First-principles data

Task: estimate the r²SCAN result for Na3TeO3F3 [R3].
Answer: average Bader volume per Na atom 8.5 Å³, average Bader volume per Te atom 9.2 Å³, average Bader volume per O atom 17.6 Å³ and average Bader volume per F atom 15.2 Å³

Task: estimate the r²SCAN+U+rVV10 result for FeTlKCl5 [C2/c].
Answer: density of states effective mass for electrons 27 m_e, Nc at 300 K 3.4e+21 per cm³, spacing of the two lowest conduction bands in the spin channel of the CBM 0.01 eV, mh 4.3 m_e, in-plane effective mass of holes 3.4 m_e and mdh* 7.0 m_e